Simulation summary

- ZrScTi2V2Ru2 (space group P-4m2): r2SCAN enthalpy of formation -0.36 eV/atom
- AgInTeS (space group I212121), -1% uniaxial strain along [100]: r2SCAN volume 28.9 Å³ per atom
- AgTlCoCl4 (space group I-4, No. 82), two-up, one-down spin sequence: HSE06 maximum site-projected spin moment 2.618 Bohr magnetons, ΔE with respect to the parallel-spin start 0.332 meV per Co atom
- ordered GeSe0.5Te0.5, two-dimensional crystal, uniaxial ε = +1.5% along the shortest lattice translation: LDA effective mass of electrons 0.09 m_e
- Cu2C3S3 (space group P-1): LDA N(E) within ~0.4 eV of E_F 0.247 states/eV per atom
- ordered WS1.5Te0.5, two-dimensional crystal: GAM (remark: doubtful) ionization potential (IP) 5.69 eV
- ScHfNO2 (space group I212121), +1% biaxial strain in the (001) plane: HSE06 distance from hafnium to the furthest atom in its first coordination sphere 2.184 angstrom, ε_zz (z normal to the (001) plane) -0.796 %
- KAuH2S2 (space group Pm, No. 6), cell parameters taken from RbAuH2S2: PBEsol effective mass of electrons 0.23 m_e
- Ca2LuAu7P3 (space group I-4m2, No. 119): MACE-MPA-0 (machine-learned potential) enthalpy of formation -0.55 eV/atom
- MoPd2Ag (space group P4/mmm, No. 123), pressurized to 16 GPa: r2SCAN volume 14.8 Å³ per atom
- Ge6S5 (space group C2/m): TM calculated band gap 0.00 eV
- ordered Cs1.5Rb0.5KSb (space group P3m1, No. 156): PBEsol+D3(BJ) (remark: doubtful: the gap is so narrow that the bands may be inverted) effective mass of electrons 0.13 m_e